Calculated properties

Crystal & Space group & Case & Method & Remark & Ionization potential (IP) [eV] \\
\hline
AsGaInP(010) surface & Pmc2_1 & slab thickness = 7.2 Å & AM05 & - & 4.8 \\
AlB2N3(100) surface & I-4m2 & slab thickness = 5.4 Å & PBEsol+D3 & - & 5.7 \\
potassium cadmium antimonide (KCdSb) & P4/nmm & (100) slab, slab thickness = 19.2 Å & r²SCAN & - & 3.3 \\
LaSi2NbO8 & I-4m2 & (100) surface, 3.5 Å film & WC & - & 6.6 \\
SSeW & Cm & sheet, layer count 1 & r²SCAN+rVV10 & doubtful & 6.0 \\
alpha-PbO & P4/nmm & sheet, 2 layers & rev-vdW-DF2 & - & 4.5 \\
cubic lanthanum oxyfluoride(110) surface & F-43m & slab thickness = 6.1 Å & HSE06@PBE & - & 5.6 \\
MoS3SeW & Cm & sheet, 2 ML & HSE06 & doubtful & 5.2 \\